DFT results

[r2SCAN+rVV10] Ga2GeO5 (Pnnm): formation energy = -2.02 eV/atom
[r²SCAN] FeRuRh8Ni2 (Cm): formation energy = 0.01 eV/atom
[LAK] cubic KLaTa₂O₆ (Fm3̄m) (remark: doubtful: it includes the strain energy of another functional's geometry): formation energy = -3.08 eV/atom
[r²SCAN] tetragonal Hf₅Co₄Pd (P4/mmm): formation energy = -0.45 eV/atom
[SCAN+rVV10] cubic BaInBi₄ (F4̄3m): formation energy = -0.31 eV/atom
[PBEsol] Ti7C2N5 (R-3m): formation energy = -1.66 eV/atom
[r²SCAN] rhombohedral Rb₄CdP₂ (R3̄m): formation energy = -0.44 eV/atom
[PBEsol] RbCrCl3 (C2/c) (remark: not the ground state): formation energy = -1.39 eV/atom
[MACE-MPA-0 (machine-learned potential)] Fe3Co6NiPd5 (Cm): formation energy = 0.09 eV/atom
[PET-OMat-S (machine-learned potential)] Mg2ZnCdSSe3 (Cm): formation energy = -0.98 eV/atom
[PET-OMAD-S (machine-learned potential)] CaMgN12 (F222): formation energy = -0.15 eV/atom
[LDA] orthorhombic Ca₂MgSe₃ (Immm) (remark: doubtful: it includes the strain energy of another functional's geometry): formation energy = -1.79 eV/atom
[vdW-DF] tetragonal SrVAlS₄ (P4/nbm): formation energy = -1.58 eV/atom
[HSE06] rhombohedral BaZrP₂ (R3̄m) (remark: doubtful: it includes the strain energy of another functional's geometry): formation energy = -1.31 eV/atom
[SCAN] tetragonal Y₂Sc₂Cu₄O₄Te₃Se (I4mm) (remark: doubtful: it includes the strain energy of another functional's geometry): formation energy = -1.97 eV/atom
[r2SCAN+rVV10] monoclinic Ag₇AuGe₂Sb (Cm) (remark: doubtful: it includes the strain energy of another functional's geometry): formation energy = 0.11 eV/atom
[BLYP] CaAg2SiSe4 (I222) (remark: doubtful: it includes the strain energy of another functional's geometry): formation energy = -0.71 eV/atom
[rev-vdW-DF2] monoclinic SnSi₆C (Cm) (remark: doubtful: it includes the strain energy of another functional's geometry): formation energy = 0.21 eV/atom
[r²SCAN] orthorhombic V₂Pt (Fmmm): formation energy = -0.39 eV/atom
[PET-OMat-S (machine-learned potential)] rhombohedral Co₃Pt₃Cu (R3m): formation energy = 0.04 eV/atom
[HSE06] rhombohedral MgCrO₃ (R3̄) (remark: doubtful: it includes the strain energy of another functional's geometry): formation energy = -2.18 eV/atom
[r²SCAN] tetragonal RbKNaReO₄ (I4̄): formation energy = -1.79 eV/atom
[PET-MAD-S 1.6 (machine-learned potential)] Ag2In2Te3S (C2): formation energy = -0.42 eV/atom
[r2SCAN+SOC] orthorhombic ScAsTe (Pnma) (remark: doubtful: it includes the strain energy of another functional's geometry): formation energy = -1.11 eV/atom
[PET-OMat-S (machine-learned potential)] Mg5Pb3S4Se2Te2 (I4mm): formation energy = -0.79 eV/atom
[HSE06] Hg2GePbP4 (I-4): formation energy = 0.09 eV/atom
[LDA] trigonal IrCo₅Ni₄ (P3m1) (remark: doubtful: it includes the strain energy of another functional's geometry): formation energy = 0.07 eV/atom
[r2SCAN-L] cubic Pt₃S₄ (Pm3̄n) (remark: doubtful: it includes the strain energy of another functional's geometry): formation energy = -0.18 eV/atom
[HSE06] V2IrTe6 (C2/m) (remark: doubtful: it includes the strain energy of another functional's geometry): formation energy = -0.49 eV/atom
[vdW-DF2] monoclinic Hf₂Zr₂C₂SO (P2/m) (remark: doubtful: it includes the strain energy of another functional's geometry): formation energy = -1.62 eV/atom
[BLYP] rhombohedral Ge₇Si₆C₃ (R3m) (remark: doubtful: it includes the strain energy of another functional's geometry): formation energy = 0.48 eV/atom
[r2SCAN+rVV10] rhombohedral PtNi₂Te₃S₃ (R3): formation energy = -0.34 eV/atom